InGaZnO4 in a low-density amorphous state at 4.75 g/cm³, Ga atom (bonded to 4 O; 3.02 Å from the defect) at an O vacancy holding one H (charge +1; as H on metal; the missing O was bonded to 2 In and 1 Ga; nearest metals Ga at 1.7 Å, In at 2.2 Å, In at 2.3 Å, Ga at 3.0 Å and Zn at 3.1 Å) by HSE06 on r2SCAN geometries (remark: such values missed their lab check; a learned potential made the glass) → ⁷¹Ga quadrupolar coupling constant C_Q 16.7 MHz
bare, unpassivated (-111) surface of the monoclinic polymorph of HfO2, C atom (in C3H5O2; bonded to 3 H and C) of reacted EtCOOH (split into C3H5O2 (on Hf) and H (on O)), coverage 0.76 per nm² by r2SCAN on r2SCAN+rVV10 geometries (remark: other products may be lower) → Bader charge on C in the ground state 0.00 e, q_Bader(C) with the core hole (hole charge included) -1.10 e, Bader electron gain ΔN of the adsorbate in response to core ionization (overestimates the transferred charge) 0.11
hydroxylated hexagonal La2O3(0001), with 10.0 OH per nm², etch step HBr(g) → Br (on 2 La) + H (on 1 OH) (HBr splitting its H-Br bond, starting over La and O), 1.20 nm² cell by r2SCAN+rVV10 (remark: the surface has many forms, and lower ones may exist; the surface is metastable, as it has a lower form) → highest occupied level of the slab relative to the vacuum level before reaction -4.61 eV, pre-reaction lowest unoccupied energy level of the slab with respect to vacuum -0.85 eV, change in outward dipole moment per cell from the initial surface to the adsorbed products -0.66 e Å
α-cristobalite SiO2(101) slab with single (Q3) silanols at a coverage of 4.9 nm⁻², Co atom (in CHCoO2; bonded to 2 O and C, and to 2 O of the surface) of the adsorbed product of the step O-Co(C5H5)* + HCOOH → O-Co(O2CH)* + CpH (earlier: CoCp2 binds at O-H and loses Cp as CpH), coverage 0.61 per nm² by PBEsol ΔSCF on r2SCAN+rVV10 geometries (remark: not checked against measurements; the product may have lower forms; less sure, as electrons probably drifted into a level that the hole pulls down; about the mean of a spin-split line; functionals disagree widely; less sure for a transition metal in a compound) → core-level cobalt 2p3/2 binding-energy shift relative to Co bonded to 7 C in gaseous CoCp(CO)2 0.45 eV
aqueous [Mg(C6H5O7)(OH)(H2O)2]²⁻, octahedral, singlet, ligand bound by 1 alcohol OH and 2 carboxyl O, protonated at coordinated alcohol O; ligand, in any protonation state: citrate by ωB97M-V/SMD//B3LYP-D4 with no outer waters → highest occupied molecular orbital (HOMO) energy -9.443 eV, energy of the lowest unoccupied molecular orbital (which may be diffuse) 0.711 eV, ΔG_solv (implicit solvent) -847.1 kJ mol⁻¹, dipole moment (origin at the center of mass) 9.54 D
H-decorated O vacancy near the interface of amorphous ZrO2 on amorphous Al2O3, 0.9 Å into the amorphous Al2O3 from interface 1 by r²SCAN (remark: one site in one model; includes a wider rearrangement of the stack; a lower structure may be missing; the passivant doesn't stay bonded at the defect; a nearby site is lower; a lower state of another sort isn't counted; its depth differs with its charge; not checked against measurements) → energy change on passivation, atoms exchanged with H2 molecules, Fermi level at midgap of amorphous ZrO2 (negative if exothermic) 0.09 eV
zinc-blende GaP, vacancy-cadmium pair (V_P–Cd_Ga), charge +1, spin 1/2, about Cs symmetry, nucleus: Ga with 4 P at 2.36 to 2.39 Å, 3.7 Å from the atom with the most spin, mean of 2 alike by HSE (remark: this charge is never the stable one; the isotropic part lacks core polarization) → A_iso(⁶⁹Ga) 24.2 MHz, ⁶⁹Ga anisotropic hyperfine parameter b (A∥ = a + 2b) 1.74 MHz
w-AlN, titanium-silicon pair (Ti_Al–Si_Al), charge +1, spin 1/2, about C1 symmetry, nucleus: Al with 4 N at 1.88 to 1.90 Å, 3.02 Å from the atom with the most spin by r2SCAN on HSE06 geometries (remark: the sign means little, as η is near 1) → ²⁷Al quadrupolar coupling constant 2.59 MHz
gaseous CuFCl, name: chlorofluorocopper by binary-encounter-Bethe (BEB) theory on G0W0 levels//ωB97X-D3(BJ) (remark: not checked against measurements) → σ_max (total electron-impact ionization) 7.40 Å², electron energy at the ionization cross section maximum 97 eV
amorphous oxide with a metal composition of In:Ga:Zn = 2:1:1, O atom (bonded to 2 In and 1 Ga; 3.85 Å from the defect) at an O vacancy holding one H (charge -1; as H on metal; the missing O was bonded to 1 Ga and 2 Zn; nearest metals Zn at 1.6 Å, Ga at 1.6 Å, Zn at 2.6 Å, Zn at 2.7 Å and Zn at 3.4 Å) by r²SCAN (remark: not checked against measurements; a learned potential made the glass; it may ionize in a larger cell; metals trap two of the electrons, and in HSE06 such forms are almost never as stable as charge +1; without the cell's charged background, about 0.2 eV higher per unit of positive charge; with the core hole its sign may differ) → O 1s XPS binding energy shift (initial-state approximation) referenced to the mean of all O sites in the defect-free film -0.18 eV, initial-state ΔBE(O 1s) vs. the same atom without the defect -0.15 eV
reaction Ta(CH3)3Cl2* + H* → Ta(CH3)2Cl2* + CH4* on Al-terminated Al3Ta(110) precovered with 17.2 H per nm², 1.4 nm² cell by r2SCAN+rVV10//rev-vdW-DF2 (remark: the same calculation in rev-vdW-DF2 missed its lab check on clean surfaces' barriers; the surface itself rearranges; the layer rearranges into a higher form than its reference, and a lower one may exist; the barrier may be too high, as the path starts above the reactants' lowest state; the search may have missed a lower arrangement of the layer; may include a further rebuilding of the surface) → activation energy relative to the separately adsorbed reactants 3.09 eV
reaction CH3C(CH2)CH2* → tmm* + H* on Al-terminated NiAl(100), tmm: trimethylenemethane by optB88-vdW//rev-vdW-DF2 (remark: not checked against measurements) → ΔEr (each adsorbed species calculated separately) -0.65 eV
zinc-blende InP (F-43m), Ga on P's site, charge 0, spin 1, about C3v symmetry, nucleus: In with 4 P at 2.55 to 2.56 Å, 6.55 Å from the atom with the most spin, mean of 3 alike by HSE (remark: the ground state is unsure; the isotropic part lacks core polarization) → smallest-magnitude principal value of the ¹¹⁵In hyperfine tensor 9.08 MHz, A(¹¹⁵In) principal value (second largest in magnitude) 9.32 MHz, largest-magnitude principal value of the ¹¹⁵In hyperfine tensor 15.4 MHz
gas-phase dissociative ionization e⁻ + Ti(NMe2)3(SMe) → Ti(NMe2)2(SMe)⁺ (rearranged) + NMe2 + 2 e⁻ by B2GP-PLYP-D3(BJ)//ωB97X-D3(BJ) (remark: not checked against measurements) → thermochemical reaction threshold ΔE(0 K) 9.44 eV
O vacancy in the vicinity of the a-SiO2/a-Al2O3 interface, 0.5 Å into the amorphous SiO2 from interface 1, total charge +2, reaction: H in the O vacancy + H on a nearby anion → the vacancy + H2 by HISS (remark: one path at one site in one model; an end point may not be fully relaxed; the products have a lower arrangement; not checked against measurements) → barrier height for the reverse reaction 0.30 eV, ΔE_rxn 1.26 eV
amorphous oxide with a metal composition of In:Ga:Zn = 1:1:2, Zn atom (bonded to 4 O; 3.25 Å from the defect) at interstitial H (charge -1; as a hydroxyl; nearest metals Ga at 2.3 Å, Ga at 2.4 Å, In at 2.8 Å, In at 2.8 Å and Zn at 2.9 Å) by r²SCAN (remark: such values missed their lab check; a learned potential made the glass; it may ionize in a larger cell; metals trap two of the electrons, and in HSE06 such forms are almost never as stable as charge +1; includes a lasting rearrangement of the glass) → ⁶⁷Zn C_Q 11.8 MHz, ηQ 0.81
Si0.5Ge0.5(100), with OH on each dimer's Si and H on its Ge, on alternate sides of the row, C atom (in C2H5; bonded to 3 H and C) of reacted AlEt3 (split into C4H11AlO (with OH from the slab, with no bond to the surface) and C2H5 (on Si)), coverage 0.82 per nm² by r2SCAN ΔSCF on r2SCAN+rVV10 geometries (remark: not checked against measurements; one random arrangement of the alloy; other products may be lower) → ΔBE(C 1s) vs. C bonded to 3 H and C in AlEt3(g) -1.21 eV, initial-state term of the C 1s core-level shift versus C with 3 H and C neighbours in AlEt3 vapour 0.44 eV, ΔEFS(C 1s) relative to C bonded to 3 H and C in gaseous Al(C2H5)3 -1.65 eV
Rh(100) with adsorbed CH2CO by optB88-vdW//rev-vdW-DF2 (remark: the same calculation in rev-vdW-DF2 missed its lab check on binding energies) → Gibbs free energy change on adsorption (harmonic) at 200 °C and 10 Pa -0.81 eV, Gibbs free energy change on adsorption (harmonic) at 300 °C and 10 Pa -0.53 eV, Gibbs free energy change on adsorption (harmonic) at 400 °C and 10 Pa -0.25 eV
bare Co(0001), ordered monolayer of the phosphonic acid C10H6F17O3P (R-PO(OH)2 → RPO3H* + ½ H2, R = 1H,1H,2H,2H-perfluorodecyl), 3.17 molecules per nm², 1 per cell by optB88-vdW on rev-vdW-DF2 geometries (remark: this kind of calculation missed its lab check; such changes were mostly too negative; noisy by about 0.05 eV) → change in work function after coating (Δφ) 0.05 eV
CH2CH* → CH2* + CH* on the Sc/Si-terminated ScSi(010) surface (lattice parameters c < a < b) by optB88-vdW//rev-vdW-DF2 (remark: not checked against measurements) → ΔEr (each adsorbed species calculated separately) 0.57 eV
isolated slab with 8 metal-atom layers built from bulk ferroelectric Pca21 Hf0.5Zr0.5O2 in the (101) orientation, polar axis c, Hf and Zr in alternate planes, at -3% biaxial strain, with 1 × (OH⁻ added on the positive face and H⁺ added on the negative face) per 35 Å² cell by one-shot HSE06 on r2SCAN+rVV10 orbitals and geometries (remark: not checked against measurements; the bare film is only metastable; sensitive to the arrangement of H) → ionization energy shift with respect to the bare film (referenced to the bulk band edge, average of both faces) -0.41 eV
amorphous Ga-Zn-O with Ga:Zn = 2:1, Ga atom (with a share of the trapped electrons; neighbours O at 1.86, 1.95 and 2.01 Å; nearest metal Zn at 2.42 Å; 1.7 Å from the defect) at an O vacancy with one H 2.3 Å away (charge -1; as H on metal; the missing O was bonded to 2 Ga and 1 Zn; the metals nearest to the vacant site are Zn at 1.2 Å, Ga at 1.7 Å, Ga at 2.5 Å, Ga at 3.0 Å and Ga at 3.1 Å) by r²SCAN (remark: not checked against measurements; a learned potential made the glass; metals trap two of the electrons; without the cell's charged background, about 0.2 eV higher per unit of positive charge; with the core hole its sign may differ) → Ga 1s XPS binding energy shift (initial-state approximation) referenced to the mean of all Ga sites in the defect-free film -0.21 eV, initial-state ΔBE(Ga 1s) vs. the same atom without the defect -0.23 eV
an extra W atom in amorphous HfO2, mean over cells' lowest sites by HSE06 on r2SCAN geometries (remark: not checked against measurements; a learned potential made the glass) → E(6+/5+) - E_VBM 2.43 eV, E(2+/0) - E_VBM 3.91 eV
Ta (Im-3m, No. 229), substitutional beryllium atom by r²SCAN (remark: not checked against measurements) → E_sol(Be) vs. bulk Be 0.97 eV
hydroxylated α-Al2O3(0001) slab carrying 15.3 bridging OH groups per square nanometer of surface, C atom (bonded to 2 H, O and C; one of 5 alike) of intact adsorbed Nb(OEt)5, coverage 0.73 per nm² by HSE06 ΔSCF on r2SCAN+rVV10 geometries (remark: its lab check passed, but had no case like this) → C 1s binding energy (referenced to the vacuum level of the adsorbate-free surface, calibrated to one measured line) 290.81 eV
reaction Ru(EtCp)(dmpd)* → Ru(cyclo[C(CH2CH3)CCHCHCH])(dmpd)* + H* on Ru(10-15) precovered with 5.9 CO per nm², 1.69 nm² cell, dmpd: 2,4-dimethylpentadienyl by r2SCAN+rVV10//rev-vdW-DF2 (remark: the same calculation in rev-vdW-DF2 missed its lab check on clean surfaces' barriers; the barrier may be too high, as the path starts above the reactants' lowest state; any barrier to entering the layer is left out) → saddle-point energy with respect to the gaseous reactant -2.84 eV
a shorted capacitor of polar (Pca21) Hf0.5Zr0.5O2 (001) between RuAl(110) electrodes, 8 cation planes thick, ordered alloy, CsCl-type RuAl strained to fit the film, abrupt single-domain model, polarization counted from cubic fluorite, with 1/2 H added for each outermost cation at its top interface, polarized away from the top interface by RPBE on r2SCAN+rVV10 geometries (remark: the same calculation in HSE06 missed its lab check) → electron barrier height for polarization directed away from the interface 1.31 eV, φBn at the interface where P points from the film into the electrode 1.53 eV, Schottky barrier for holes ΦBp (P away from the contact) 2.85 eV, hole Schottky barrier height with polarization pointing toward the interface 2.63 eV
Ge4SeS3 (P-1, No. 2), chromium on the germanium site, an ordered alloy, on the 2i site with 2 S + 1 Se neighbours at a mean 2.48 Å by r2SCAN+rVV10 with HSE06 band edges (remark: this method missed its lab check on levels) → zero-phonon line for hole capture in charge state -1 1.25 eV, lattice reorganization energy λ (h⁺ capture, initial q = -1) 0.28 eV, mean energy of the phonons coupled to hole capture by a centre of charge -1 24 meV, lower bound on the electron–phonon coupling strength (Huang–Rhys S) for hole capture at defect charge -1 11.8, crossing-point barrier for nonradiative multiphonon hole capture by the center in charge state -1 0.84 eV, FWHM at room temperature of the luminescence from hole capture by a centre of charge -1 0.29 eV
Ti2N (P4_2/mnm, No. 136), chromium interstitial by RPBE on r2SCAN geometries (remark: not checked against measurements) → E_sol(Cr) vs. bulk Cr 4.54 eV
β-Si3N4, silicon-magnesium pair (Si_N–Mg_Si), on the N site with 3 Si neighbours at a mean 1.74 Å, net spin 1 μB at charge +2 and 0 μB at charge +1, in a metastable form at charge +1 by r²SCAN (remark: it has rearranged away from the named sites; a lower electronic state was found; such barriers missed their lab check, and real ones can be far lower) → classical hole capture barrier at charge +1 from the configuration coordinate diagram 0.95 eV, Marcus barrier for hole capture in charge state +1 0.80 eV
Bi3SbTe6 (R-3m), Sn on Te's site, an ordered alloy, on the 6c site with 3 Bi neighbours at a mean 3.07 Å by DD-RSH-CAM (remark: a charge may not be stable; spin-orbit coupling matters here, and is left out; this method missed its lab check) → E(4+/0) - E_VBM 0.11 eV, E_CBM - E(4+/0) 0.45 eV
wurtzite ZnO (P63mc), Cu on Zn's site, charge +1, 2 unpaired electrons, no free-carrier scattering, 1e20 defects/cm³, averaged over directions by HSE06 (partly with r2SCAN force constants) + T-matrix and Boltzmann transport (remark: the same calculation in r2SCAN missed its lab check on dopants that give free carriers; the defect's scattering is probably a little low; leaves out scattering by the defect's spin or reorientation; the change in the bonds probably reaches beyond the atoms calculated; from a small supercell, whose images affect the defect strongly) → phonon thermal conductivity at room temperature with defect-induced force-constant changes but no mass difference 36.1 W/m·K